{"formula": "Al4N2PAs", "sg": "Cm", "xc": "DFT (PBEsol)", "average volume per atom [Å³/atom]": 15.4}
{"formula": "tetragonal Sc2FePd", "sg": "P4/mmm, No. 123", "xc": "r2SCAN meta-GGA", "average volume per atom [Å³/atom]": 16.3}